Computed values

Formula, System, Theory, Remark, Result
perovskite SrTiO3 with 4 Ba for Sr in 8 formula units, "one quasi-random cell, (001) film clamped to the lattice of SrMoO3, space group Cc, pseudocubic axes a ≤ b", PBEsol on r²SCAN+rVV10 geometries, not checked against measurements; for one orientation of the dopants, average Born effective charge of Sr along the a axis 2.59 e; average Born effective charge of Sr along the b axis 2.59 e; mean Born effective charge Z*_cc of Sr 2.57 e; average Born effective charge of Ba along the a axis 2.78 e; average Born effective charge of Ba along the b axis 2.78 e; mean Born effective charge Z*_cc of Ba 2.76 e
8-formula-unit SrTiO₃ perovskite supercell with 1 Ba substituted for Sr, "fully relaxed, R3m, pseudocubic setting, a ≤ b ≤ c", PBEsol on r²SCAN+rVV10 geometries, not checked against measurements, average Born effective charge of Sr along the a axis 2.56 e; average Born effective charge of Sr along the b axis 2.56 e; mean Born effective charge Z*_cc of Sr 2.56 e; average Born effective charge of Ba along the a axis 2.75 e; average Born effective charge of Ba along the b axis 2.75 e; mean Born effective charge Z*_cc of Ba 2.75 e
perovskite modification of SrTiO₃, "(001) film clamped to the lattice of SrMoO3, space group Ima2, pseudocubic axes a ≤ b", PBEsol on r²SCAN+rVV10 geometries, not checked against measurements, average Born effective charge of Sr along the a axis 2.58 e; average Born effective charge of Sr along the b axis 2.58 e; mean Born effective charge Z*_cc of Sr 2.51 e; average Born effective charge of Ti along the a axis 6.33 e; average Born effective charge of Ti along the b axis 6.33 e; mean Born effective charge Z*_cc of Ti 7.13 e
Ruddlesden-Popper Sr4Ti3O10, "(001) film at +2% biaxial strain, space group Aea2, the ideal Ruddlesden-Popper cell's axes a ≤ b", PBEsol on r²SCAN+rVV10 geometries, not checked against measurements, average Born effective charge of Sr along the a axis 2.47 e; average Born effective charge of Sr along the b axis 2.47 e; mean Born effective charge Z*_cc of Sr 2.66 e; average Born effective charge of Ti along the a axis 6.37 e; average Born effective charge of Ti along the b axis 6.37 e; mean Born effective charge Z*_cc of Ti 6.22 e
perovskite superlattice with SrTiO₃ and SrSnO₃ layered parallel to the (111) plane, "period of 3 + 1 cation planes, relaxed to zero stress, C2/m, pseudocubic frame with a ≤ b ≤ c", PBEsol on r²SCAN+rVV10 geometries, not checked against measurements, average Born effective charge of Sr along the a axis 2.51 e; average Born effective charge of Sr along the b axis 2.56 e; mean Born effective charge Z*_cc of Sr 2.56 e; average Born effective charge of Ti along the a axis 6.77 e; average Born effective charge of Ti along the b axis 6.71 e; mean Born effective charge Z*_cc of Ti 6.71 e
SrTiO₃ perovskite (2 Sc_Ti + 1 O vacancy per 4 f.u.), "most favorable arrangement found, cell and ions relaxed, space group Cm (No. 8), referred to pseudo-cubic axes a ≤ b ≤ c", PBEsol on r²SCAN+rVV10 geometries, not checked against measurements, average Born effective charge of Sr along the a axis 2.48 e; average Born effective charge of Sr along the b axis 2.45 e; mean Born effective charge Z*_cc of Sr 2.56 e; average Born effective charge of Sc along the a axis 4.71 e; average Born effective charge of Sc along the b axis 4.10 e; mean Born effective charge Z*_cc of Sc 4.01 e
perovskite SrTiO₃ with 1 Mg_Ti and 2 Ta_Ti substitutions in 4 formula units, "lowest-energy configuration found, zero stress, space group P1̄, pseudocubic axes with a ≤ b ≤ c", PBEsol on r²SCAN+rVV10 geometries, not checked against measurements; its symmetry isn't settled, average Born effective charge of Sr along the a axis 2.51 e; average Born effective charge of Sr along the b axis 2.55 e; mean Born effective charge Z*_cc of Sr 2.64 e; average Born effective charge of Ta along the a axis 6.87 e; average Born effective charge of Ta along the b axis 6.74 e; mean Born effective charge Z*_cc of Ta 6.91 e
perovskite modification of SrSnO₃, "I4/mcm phase, (001) film, biaxial strain of -3%, a ≤ b in pseudocubic notation", PBEsol on r²SCAN+rVV10 geometries, not checked against measurements, average Born effective charge of Sr along the a axis 2.44 e; average Born effective charge of Sr along the b axis 2.44 e; mean Born effective charge Z*_cc of Sr 2.76 e; average Born effective charge of Sn along the a axis 4.18 e; average Born effective charge of Sn along the b axis 4.18 e; mean Born effective charge Z*_cc of Sn 4.37 e
Ruddlesden-Popper Sr3Ti2O7, "(001) film at -0.5% biaxial strain, space group I4/mmm, the ideal Ruddlesden-Popper cell's axes a ≤ b", PBEsol on r²SCAN+rVV10 geometries, not checked against measurements, average Born effective charge of Sr along the a axis 2.44 e; average Born effective charge of Sr along the b axis 2.44 e; mean Born effective charge Z*_cc of Sr 2.68 e; average Born effective charge of Ti along the a axis 7.14 e; average Born effective charge of Ti along the b axis 7.14 e; mean Born effective charge Z*_cc of Ti 5.78 e
perovskite modification of SrTiO₃, "(110) film clamped to the lattice of LaNiO3, space group Imm2, pseudocubic axes a ≤ b", PBEsol on r²SCAN+rVV10 geometries, not checked against measurements, average Born effective charge of Sr along the a axis 2.55 e; average Born effective charge of Sr along the b axis 2.55 e; mean Born effective charge Z*_cc of Sr 2.51 e; average Born effective charge of Ti along the a axis 7.19 e; average Born effective charge of Ti along the b axis 7.20 e; mean Born effective charge Z*_cc of Ti 7.39 e
perovskite modification of SrTiO₃, "stress-free, space group Cc, pseudocubic axes a ≤ b ≤ c", PBEsol on r²SCAN+rVV10 geometries, not checked against measurements; its symmetry isn't settled, average Born effective charge of Sr along the a axis 2.54 e; average Born effective charge of Sr along the b axis 2.55 e; mean Born effective charge Z*_cc of Sr 2.55 e; average Born effective charge of Ti along the a axis 7.16 e; average Born effective charge of Ti along the b axis 7.17 e; mean Born effective charge Z*_cc of Ti 7.17 e
4-formula-unit SrTiO₃ perovskite supercell with 1 Ge substituted for Ti, "fully relaxed, P4/m, pseudocubic setting, a ≤ b ≤ c", PBEsol on r²SCAN+rVV10 geometries, not checked against measurements, average Born effective charge of Sr along the a axis 2.56 e; average Born effective charge of Sr along the b axis 2.56 e; mean Born effective charge Z*_cc of Sr 2.57 e; average Born effective charge of Ge along the a axis 5.37 e; average Born effective charge of Ge along the b axis 5.37 e; mean Born effective charge Z*_cc of Ge 5.34 e